Simulation summary

## rutile germanium dioxide [P42/mnm], point defect Ni_Ge, charge -1, spin 1/2, about D2h symmetry, nucleus: Ge with 6 O at 1.81 to 1.92 Å, 3.43 Å from the atom with the most spin, mean of 4 alike
hybrid DFT (HSE06) results
remark: the isotropic part lacks core polarization
⁷³Ge A-tensor principal component with the smallest absolute value: -3.02 MHz
intermediate-magnitude principal value of the ⁷³Ge hyperfine tensor: -3.05 MHz
⁷³Ge principal hyperfine coupling constant (largest in magnitude): -3.83 MHz